crystal & case & theory & Bader charge on Cr for defect charge state q = -1 [e] \\
\hline
2H-molybdenum diselenide & chromium replacing molybdenum & r2SCAN+rVV10 & 1.10 \\